Simulation summary

Within DFT-r2SCAN, orthorhombic Ag5MgS4 (space group Immm) is found to have a formation energy of -0.35 eV/atom.
Yb3Ag2 (space group P4/mbm) was studied in DFT-r2SCAN, where its average partial charge on ytterbium by Bader partitioning equals 1.02 e and its average partial charge on silver by Bader partitioning equals -1.53 e.
Within DFT-r2SCAN, Sc3GeN (space group P4/mbm) is found to have a minimum scandium–nitrogen bond distance d_min of 2.19 Å and a minimum scandium–germanium bond distance d_min of 2.83 Å.
Within r²SCAN+U, triclinic Sr2FeSbO6 (space group P-1) is found to have a highest spin moment in any atom-centred sphere of 4.01 μ_B.
Within r²SCAN+rVV10 shifted to the HSE06 gap, tetragonal Cs2NpI2Br4 (space group I4/mmm) is found to have a static refractive index n(0) of 1.89, an ε_inf of 3.58, an index of refraction at 589 nm of 1.96, an optical birefringence (λ → ∞) of 0.051, a birefringence at 589 nm of 0.072 and a direct-transition absorption onset at α = 1 × 10⁴ cm⁻¹ of 2.91 eV.
orthorhombic tin(II) metaphosphate (space group C2221) was studied in DFT-r2SCAN, where its average partial charge on tin by Bader partitioning equals 1.58 e, its average partial charge on phosphorus by Bader partitioning equals 3.87 e and its average partial charge on oxygen by Bader partitioning equals -1.55 e.
Within DFT-r2SCAN, monoclinic SrBi3Ru4O14 (space group C2) is found to have a computed bandgap energy of 0.00 eV.
CrNiRhIr (space group Pmm2) was studied in DFT-r2SCAN, where its minimum nickel–rhodium bond distance d_min equals 2.59 Å, its minimum chromium–iridium bond distance d_min equals 2.60 Å and its minimum nickel–iridium bond distance d_min equals 2.60 Å.